Calculated properties

LAK on r2SCAN geometries run on amorphous Ga2O3, Ga atom (bonded to 5 O; 3.42 Å from the defect) at an O vacancy holding one H (charge -1; as H on metal; the missing O was bonded to 3 Ga; nearest metals Ga at 1.4 Å, Ga at 1.5 Å, Ga at 2.6 Å, Ga at 2.8 Å and Ga at 3.4 Å) (remark: such values missed their lab check; a learned potential made the glass; the structure isn't a minimum in HSE06; metals trap two of the electrons) finished: ⁷¹Ga QCC (C_Q) = -9.2 MHz
r2SCAN run on a-InZnO (In:Zn = 1:2), O atom (bonded to 3 In and 1 Zn; 3.77 Å from the defect) at an O vacancy with two H 4.1 and 4.2 Å away (charge 0; as two H on metals; the missing O was bonded to 4 In; the metals nearest to the vacant site are In at 2.3 Å, In at 2.6 Å, In at 2.6 Å, In at 2.8 Å and Zn at 3.0 Å) (remark: not checked against measurements; a learned potential made the glass; with the core hole its sign may differ) finished: initial-state contribution to the O 1s binding energy shift from the average over O atoms in the defect-free film = -0.03 eV, initial-state O 1s core-level shift (CLS) from the same atom's binding energy in the pristine structure = -0.05 eV
transition-state theory on r2SCAN+rVV10 run on lone Sb adatom at a square-microfaceted A step on Ir(111) (remark: this method missed its lab check on barriers) finished: downhill hop rate across the step edge, per path, 25 °C = 2.1e+08 s⁻¹, downhill hop rate across the step edge, per path, 100 °C = 1.3e+09 s⁻¹, downhill hop rate across the step edge, per path, 250 °C = 1.1e+10 s⁻¹, downhill hop rate across the step edge, per path, 400 °C = 3.4e+10 s⁻¹
r2SCAN run on a-InGaO (In:Ga = 1:1), O atom (bonded to 3 Ga; 2.92 Å from the defect) at an O vacancy holding one H (charge -1; as H on metal; the missing O was bonded to 1 In and 2 Ga; nearest metals Ga at 1.7 Å, In at 2.0 Å, Ga at 3.0 Å, Ga at 3.5 Å and Ga at 3.5 Å) (remark: such values missed their lab check; a learned potential made the glass; it may ionize in a larger cell; metals trap two of the electrons, and in HSE06 such forms are almost never as stable as charge +1; includes a lasting rearrangement of the glass) finished: ¹⁷O quadrupolar coupling constant C_Q = 3.95 MHz, η (EFG) = 0.67
PBEsol run on bare hexagonal-structure La2O3(0001) slab, band of the torsion of CH3 bonded to N (mixed with the skeletal bend at N bonded to two C and two La; one mode per cell) at the reacting site after the step SiMe3(NMe2) → SiMe3* + NMe2*, supercell cross-section 1.2 nm² (remark: such values missed their lab check in r2SCAN+rVV10; the product may have lower forms; less sure, as it couples to atoms that were held) finished: harmonic frequency = 284 cm-1
HSE06 run on N_O point defect close to the interface of amorphous HfO2 on amorphous InGa3Zn2O8, site with 2 Ga and 1 Hf neighbors in amorphous InGa3Zn2O8, 1.5 Å away from interface 1 (remark: one site in one model; its depth differs with its charge) finished: total spin magnetisation in charge state +5 = 0.00 μ_B, nearest-neighbor distance of the N atom, to O, charge state +5 = 1.202 Å, intrinsic atomic orbital (IAO) partial charge of N in charge state +5 = 0.32 e
HSE06 run on 4H-carborundum, Mg-Cl pair (MgSi–ClC), 4H polytype, charge 0, spin 1/2, on the hexagonal site of C and the quasi-cubic site of Si, about C1 symmetry, nucleus: Mg with 3 C at 2.02 to 2.03 Å and 1 Cl at 2.32 Å, part of the defect, 3.87 Å from the atom with the most spin finished: ²⁵Mg NQCC = 28.5 MHz, quadrupole asymmetry parameter = 0.09, atomic spin population (Voronoi partitioning) = 0.002 electrons
BEEF-vdW on rev-vdW-DF2 geometries run on bare WC(0001), ending in W, ordered monolayer of the phosphonic acid C4H11O3P (R-PO(OH)2 → RPO3H* + ½ H2, R = butyl), 3.42 × 10¹⁴ molecules/cm², 1 per cell (remark: this kind of calculation missed its lab check; such changes were mostly too negative) finished: work function change upon coating = -2.48 eV
HSE06 run on HfO2 on InGaZn4O7 (both amorphous), added F atom (bonded to 3 Hf at 2.17 to 2.37 Å; 1.8 Å into the amorphous HfO2 from the interface) at an O vacancy with added F (charge +1; 1.8 Å into the amorphous HfO2 from the interface) in a stack (remark: one small model of the interface) finished: q_IAO(F) in the ground state = -0.48 e
optB86b-vdW on r2SCAN geometries run on hafnium(IV) carbide (Fm-3m), Sn impurity, chemical-potential range limited by precipitation of the pure elements or by vacancies forming spontaneously, without other compounds as competing phases (remark: not checked against measurements) finished: equilibrium activation energy for diffusion by the interstitial mechanism, relative to its most stable site (Hf-rich limit) = 8.31 eV, equilibrium activation energy for diffusion by the interstitial mechanism, relative to its most stable site (C-rich limit) = 9.55 eV
r2SCAN+rVV10 run on a-InGaZnO4 terminated by OH at an areal density of 6.9 nm⁻², band of the symmetric C-H stretch of CH3 bonded to Ga (one mode per cell) at the reacting site after the step O-GaMe2* + H2O → O-GaMe(OH)* + CH4 (earlier: GaMe3 binds at O-H and loses Me as CH4), supercell cross-section 1.2 nm² (remark: not checked against measurements; one small patch, and a learned potential made the glass; the product may have lower forms) finished: out-of-plane IR intensity per cell = 8.0 km/mol
r2SCAN+rVV10 run on a-Si4O5N2, reaction Si-O + HCl → Si-Cl + H-O of one molecule with one Si-O bond, representative scissile bond of 1.61 Å, attacked Si center bearing 2 O and 2 N, departing O 2-fold coordinated by Si with a bond angle of 167° (remark: a learned potential made the glass; the highest of 2 saddles; a higher saddle may lie on the way) finished: calculated zone-centre energy gap of the cell at the reaction's saddle point = 4.25 eV